Q: What does SevenNet-0+D3(BJ) (machine-learned potential) give for La₂YTaO₇ in #65?
A: The bulk modulus is 137 GPa.